r²SCAN+rVV10 gives GeS (100) covered by NaCl (110) a work of separation W_sep of 0.269 J/m^2, a shortest distance across the interface of 3.04 Å and an interface dipole potential step ΔV of 0.0936 eV. r²SCAN+rVV10 gives TaN (10-11) (P-6m2) covered by MoC (10-11), fit 2 a work of separation W_sep of 6.69 J/m^2, a shortest distance across the interface of 2.18 Å and a contact potential difference Φ(film) − Φ(substrate) of -0.280 eV. r²SCAN+rVV10 predicts that the A-type sesquioxide-structured La2O3 (0001)–Ni (001) interface (remark: this method failed a lab check: a work of adhesion's change between two substrates) has a work of separation W_sep of 1.52 J/m^2, an adhesion work (no more than twice the surface energy of the metal) of 1.52 J/m^2 and a wetting angle of 119 °. r²SCAN+rVV10 gives Ir(001) on ZrO2(−111) (baddeleyite structure) (remark: this method failed a lab check: a work of adhesion's change between two substrates) a work of separation W_sep of 1.67 J/m^2, an adhesion work (no more than twice the surface energy of the metal) of 1.67 J/m^2 and a wetting angle of 122 °. r²SCAN+rVV10 predicts that Fm-3m NaI(100) on F-43m AgI(110), fit 2 has a work of separation W_sep of 0.213 J/m^2, a shortest distance across the interface of 2.88 Å and an interface dipole potential step ΔV of -1.08 eV. r²SCAN+rVV10 gives hexagonal BN (0001) covered by TaSi2 (0001) (remark: this method failed a lab check: work of separation) a work of separation W_sep of 0.496 J/m^2. r²SCAN+rVV10 predicts that Ge (110) covered by SrTiO3 (100), fit 3 has a work of separation W_sep of 0.592 J/m^2, a shortest distance across the interface of 1.93 Å and an interface dipole potential step ΔV of -0.660 eV. r²SCAN+rVV10 predicts that Im-3m W(110) on P-31m SrSb2O6(10-11) (remark: this method failed a lab check: work of separation) has a work of separation W_sep of 2.63 J/m^2. r²SCAN+rVV10 predicts that Li2Te (110) covered by NiS (11-20), fit 2 (remark: this method failed a lab check: work of separation) has a work of separation W_sep of 0.544 J/m^2. r²SCAN+rVV10 gives cubic GaN (110) covered by Bi2Te3 (0001) a work of separation W_sep of 0.360 J/m^2, a shortest distance across the interface of 2.95 Å and an interface dipole potential step ΔV of -0.367 eV. r²SCAN+rVV10 gives tetragonal HfO2 (100) covered by Y2O3 (110) a work of separation W_sep of 3.17 J/m^2, a shortest distance across the interface of 2.08 Å and an interface dipole potential step ΔV of -1.33 eV. r²SCAN+rVV10 gives Fm-3m BaO(100) on Pnma YScO3(001) a work of separation W_sep of 0.911 J/m^2, a shortest distance across the interface of 2.12 Å and an interface dipole potential step ΔV of -2.02 eV. r²SCAN+rVV10 gives hexagonal BN (0001) covered by monoclinic Ga2O3 (100) a work of separation W_sep of 0.379 J/m^2, a shortest distance across the interface of 3.03 Å and an interface dipole potential step ΔV of 0.132 eV. r²SCAN+rVV10 predicts that Im-3m Na(100) on Pm-3m BaSnO3(100) (remark: this method failed a lab check: work of separation) has a work of separation W_sep of 1.97 J/m^2. r²SCAN+rVV10 gives InP (110) covered by Na2Te (110) a work of separation W_sep of 0.493 J/m^2, a shortest distance across the interface of 2.80 Å and an interface dipole potential step ΔV of -1.12 eV. r²SCAN+rVV10 gives Im-3m W(110) on Fm-3m Cu(110), fit 2 a work of separation W_sep of 4.25 J/m^2, a shortest distance across the interface of 2.54 Å and a contact potential difference Φ(film) − Φ(substrate) of 0.528 eV.